Computed values

The recoil ejection of HfF from the surface of originally bare monoclinic HfO2(-111) on which O has been replaced by 2 F at 1.5 per nm² (outward-normal kick to the whole HfF group incl. shared ligands, 6 Hf-O and 1 F-Hf bonds to the surface, Hf 1.93 Å below the highest atom, 1.31 nm² cell, 0 K, one trajectory, 25.41 eV recoil, departing fragment = kicked atoms plus ligands that stayed on them, minus any that broke away) was studied in r2SCAN molecular dynamics, where its magnetization inside the outgoing fragment's atomic spheres at 231.02 fs equals 0.07 Bohr magnetons.